Simulation summary

| Formula | Space group | Case | Functional | Result | experiment |
|---|---|---|---|---|---|
| CeZr2N4 | #63 | - | r²SCAN | ρ 6.81 g/cm^3; energy relative to the most stable decomposition products -12 meV per atom; cohesive energy Ec 6.69 eV per atom; N(EF) 0.01 per eV per atom | - |
| Cs2S4O13 | #2 | - | r²SCAN+rVV10 | ρ 3.26 g/cm^3; energy relative to the most stable decomposition products -3 meV per atom; cohesive energy Ec 4.28 eV per atom | - |
| Cu2Ti4O9 | #2 | nonmagnetic calculation | r²SCAN | ρ 4.11 g/cm^3; cohesive energy Ec 6.18 eV per atom | - |
| Te2Se | P-3m1 | - | r²SCAN+rVV10 | ρ 6.53 g/cm^3; energy relative to the most stable decomposition products 83 meV per atom; cohesive energy Ec 2.51 eV per atom; N(EF) 0.29 per eV per atom | - |
| Bi2O5 | #15 | - | r²SCAN+rVV10 | ρ 8.90 g/cm^3; energy relative to the most stable decomposition products 208 meV per atom; cohesive energy Ec 3.57 eV per atom; N(EF) 0.04 per eV per atom | - |
| Sr2MnO3 | Pnma | - | r²SCAN+U | ρ 5.01 g/cm^3; energy relative to the most stable decomposition products 74 meV per atom | - |
| Ca2Ta8C9 | #166 | - | revTPSS | ρ 11.50 g/cm^3; N(EF) 0.34 per eV per atom | - |
| KPa2ZrP4 | #166 | - | r²SCAN | ρ 6.27 g/cm^3; energy relative to the most stable decomposition products 16 meV per atom; cohesive energy Ec 5.38 eV per atom; N(EF) 0.39 per eV per atom | - |
| Nb6BiTe | #129 | - | r²SCAN | ρ 8.68 g/cm^3; energy relative to the most stable decomposition products 18 meV per atom; cohesive energy Ec 5.50 eV per atom; N(EF) 0.72 per eV per atom | - |
| chalcopyrite CuBS2 | - | - | r²SCAN | ρ 4.09 g/cm^3; energy relative to the most stable decomposition products -15 meV per atom; cohesive energy Ec 4.43 eV per atom | - |
| Rb3Ac2AuS4 | #166 | - | r²SCAN | ρ 5.01 g/cm^3; energy relative to the most stable decomposition products 21 meV per atom; cohesive energy Ec 4.23 eV per atom | - |
| wurtzite zinc sulfide | - | - | r²SCAN | ρ 4.13 g/cm^3; energy relative to the most stable decomposition products -597 meV per atom; cohesive energy Ec 3.19 eV per atom | density = 4.09 g/cm³ (wurtzite 2H, X-ray density); ZnS (phase not stated): cohesive energy = 3.16 eV per atom |
| K9Sb3H5Br | #1 | - | r²SCAN+rVV10 | ρ 2.54 g/cm^3; energy relative to the most stable decomposition products 43 meV per atom; cohesive energy Ec 2.22 eV per atom | - |
| NaHf2V2Ge2O | #129 | - | r²SCAN | ρ 8.22 g/cm^3; energy relative to the most stable decomposition products 95 meV per atom; cohesive energy Ec 5.30 eV per atom; N(EF) 0.27 per eV per atom | - |
| GeRu3Te2 | #194 | - | r²SCAN | ρ 8.26 g/cm^3; energy relative to the most stable decomposition products 279 meV per atom; cohesive energy Ec 4.56 eV per atom; N(EF) 0.92 per eV per atom | - |
| anatase hafnium oxide | #141 | - | r²SCAN | ρ 8.32 g/cm^3; cohesive energy Ec 7.78 eV per atom | HfO2 (phase not stated): density = 10.108 g/cm³ (X-ray diffraction), cohesive energy = 7.815 eV per atom (heats of formation) |
| Ta2CSe | #164 | - | r²SCAN | ρ 11.51 g/cm^3; cohesive energy Ec 7.22 eV per atom; N(EF) 0.227 per eV per atom | - |
| Cs6Pt5 | #148 | - | r²SCAN | ρ 7.76 g/cm^3; cohesive energy Ec 3.11 eV per atom; N(EF) 0.608 per eV per atom | - |
| Mn2CoGe | #129 | - | r²SCAN | ρ 7.87 g/cm^3; energy relative to the most stable decomposition products 30 meV per atom; cohesive energy Ec 3.96 eV per atom; N(EF) 0.45 per eV per atom | - |
| KAg2VO4 | #140 | - | r²SCAN+rVV10 | ρ 4.50 g/cm^3; energy relative to the most stable decomposition products 67 meV per atom; cohesive energy Ec 4.54 eV per atom | - |
| LiB20N20 | P2/m | - | r²SCAN+D4 | ρ 2.41 g/cm^3; energy relative to the most stable decomposition products 36 meV per atom; N(EF) 0.02 per eV per atom | - |
| Ba5Sc2Nb14O23F2 | #139 | - | r²SCAN | ρ 6.53 g/cm^3; energy relative to the most stable decomposition products 36 meV per atom; cohesive energy Ec 6.63 eV per atom; N(EF) 0.15 per eV per atom | - |
| Ga5Al3GeO14 | #1 | - | r²SCAN | ρ 5.64 g/cm^3; energy relative to the most stable decomposition products 34 meV per atom; cohesive energy Ec 5.40 eV per atom | - |
| Nb2N3 | #137 | - | r²SCAN | ρ 7.36 g/cm^3; energy relative to the most stable decomposition products 27 meV per atom; cohesive energy Ec 6.56 eV per atom; N(EF) 0.22 per eV per atom | - |
| cadmium hydroxyfluoride | #62 | - | r²SCAN+rVV10 | ρ 5.25 g/cm^3; cohesive energy Ec 3.54 eV per atom | - |
| Rb3BiSe3 | #198 | - | r²SCAN+rVV10 | ρ 4.55 g/cm^3; energy relative to the most stable decomposition products -55 meV per atom; cohesive energy Ec 3.00 eV per atom | - |
| WTc2Si | #225 | - | r²SCAN | ρ 12.11 g/cm^3; energy relative to the most stable decomposition products 1 meV per atom; cohesive energy Ec 6.61 eV per atom; N(EF) 0.28 per eV per atom | - |
| Sc35GeN32 | P4/mmm | - | r²SCAN | ρ 4.27 g/cm^3; energy relative to the most stable decomposition products 16 meV per atom; cohesive energy Ec 6.46 eV per atom; N(EF) 0.16 per eV per atom | - |
| TlAg2Se2 | #139 | - | r²SCAN | ρ 7.83 g/cm^3; energy relative to the most stable decomposition products 43 meV per atom; N(EF) 0.67 per eV per atom | - |
| LiCuZn2Ga2Si6S6 | #12 | - | r²SCAN+rVV10 | ρ 3.31 g/cm^3; energy relative to the most stable decomposition products 40 meV per atom; cohesive energy Ec 4.07 eV per atom | - |
| Cs6RbSiAs7S15 | #1 | - | r²SCAN | ρ 3.19 g/cm^3; energy relative to the most stable decomposition products 41 meV per atom; cohesive energy Ec 3.25 eV per atom | - |
| K6O(OH)4 | #186 | - | r²SCAN | ρ 2.27 g/cm^3; cohesive energy Ec 3.23 eV per atom | - |